DFT results

Boltzmann equation in the hybrid HSE06 predicts that Rb₂Mn₃S₄ [No. 72] (temperature: 300) has a HSE06-BTE average phonon linewidth normalized by frequency at 300 K of 2.60 % and a proportion of lattice thermal conductivity due to interband phonon tunnelling at 300 K (Boltzmann transport, HSE06) of 16.00 %.
Boltzmann equation in the hybrid HSE06 gives CuMg₅O₆ [No. 5] (temperature: 300) a HSE06-BTE average phonon linewidth normalized by frequency at 300 K of 0.94 % and a proportion of lattice thermal conductivity due to interband phonon tunnelling at 300 K (Boltzmann transport, HSE06) of 8.03 %.
Boltzmann equation in the hybrid HSE06 gives Bi₂MnO₄ [No. 14] (temperature: 300) a HSE06-BTE average phonon linewidth normalized by frequency at 300 K of 4.50 % and a proportion of lattice thermal conductivity due to interband phonon tunnelling at 300 K (Boltzmann transport, HSE06) of 24.00 %.
Boltzmann equation in the hybrid HSE06 gives Cs₂WOF₆ [No. 9] (temperature: 300) a HSE06-BTE average phonon linewidth normalized by frequency at 300 K of 25.93 %.
Boltzmann equation in the hybrid HSE06 gives CrGeO₃ [No. 162] (temperature: 300) a HSE06-BTE average phonon linewidth normalized by frequency at 300 K of 0.47 % and a proportion of lattice thermal conductivity due to interband phonon tunnelling at 300 K (Boltzmann transport, HSE06) of 0.43 %.
Boltzmann equation in the hybrid HSE06 gives Sr4Mn3O10 [Cmce] (temperature: 300) a HSE06-BTE average phonon linewidth normalized by frequency at 300 K of 3.82 % and a proportion of lattice thermal conductivity due to interband phonon tunnelling at 300 K (Boltzmann transport, HSE06) of 31.34 %.
Boltzmann equation in the hybrid HSE06 predicts that Na₆AlAs₃ [No. 176] (temperature: 300) has a HSE06-BTE average phonon linewidth normalized by frequency at 300 K of 16.53 %.
Boltzmann equation in the hybrid HSE06+D3 predicts that NiPtS₂Br₂ [No. 164] (temperature: 300) has a HSE06-BTE average phonon linewidth normalized by frequency at 300 K of 0.64 % and a proportion of lattice thermal conductivity due to interband phonon tunnelling at 300 K (Boltzmann transport, HSE06) of 0.44 %.
Boltzmann equation in the hybrid HSE06 gives CaCoN [No. 131] (temperature: 300) a HSE06-BTE average phonon linewidth normalized by frequency at 300 K of 1.15 %.
Boltzmann equation in the hybrid HSE06 gives LuV(BO₃)₂ [No. 148] (temperature: 300, grain: 50) a HSE06-BTE average phonon linewidth normalized by frequency at 300 K of 1.27 % and a proportion of lattice thermal conductivity due to interband phonon tunnelling at 300 K (Boltzmann transport, HSE06) of 2.70 %.
Boltzmann equation in the hybrid HSE06 gives KOCN [No. 160] (temperature: 300) a HSE06-BTE average phonon linewidth normalized by frequency at 300 K of 55.74 %.
Boltzmann equation in the hybrid HSE06 predicts that MgCo₂V₂O₈ [No. 12] (temperature: 300) has a HSE06-BTE average phonon linewidth normalized by frequency at 300 K of 2.29 % and a proportion of lattice thermal conductivity due to interband phonon tunnelling at 300 K (Boltzmann transport, HSE06) of 7.27 %.
Boltzmann equation in the hybrid HSE06 gives calcite-type FeBO₃ [No. 167] (temperature: 300) a HSE06-BTE average phonon linewidth normalized by frequency at 300 K of 1.17 % and a proportion of lattice thermal conductivity due to interband phonon tunnelling at 300 K (Boltzmann transport, HSE06) of 2.41 %.
Boltzmann equation in the hybrid HSE06 predicts that K₆MgBr₂Cl₆ [No. 225] (temperature: 300) has a HSE06-BTE average phonon linewidth normalized by frequency at 300 K of 9.48 %.
Boltzmann equation in the hybrid HSE06 predicts that KCoMn₂O₆ [No. 162] (temperature: 300) has a HSE06-BTE average phonon linewidth normalized by frequency at 300 K of 0.74 % and a proportion of lattice thermal conductivity due to interband phonon tunnelling at 300 K (Boltzmann transport, HSE06) of 0.92 %.
Boltzmann equation in the hybrid HSE06 predicts that NdCrB₄ [No. 65] (temperature: 300) has a HSE06-BTE average phonon linewidth normalized by frequency at 300 K of 0.38 % and a proportion of lattice thermal conductivity due to interband phonon tunnelling at 300 K (Boltzmann transport, HSE06) of 0.48 %.